Compound, Symmetry, Theory, Result
In2AsP, "P-4m2, No. 115", r²SCAN, density 5.15 g/cm³; energy above competing phases 6 meV/atom; cohesive energy 3.14 eV/atom
SnSe5, "C2/m, No. 12", HSE06, calculated least direct gap 1.47 eV; density 5.16 g/cm³; energy above competing phases 158 meV/atom
Cr2CdTe4, "Fd-3m, No. 227", r²SCAN, shear modulus 23 GPa; Young's modulus 60 GPa
CaAs2O6, "P-31m, No. 162", r²SCAN, lattice thermal conductivity in its best direction at 300 K by the Boltzmann equation in r2SCAN 21.76 W/(m K)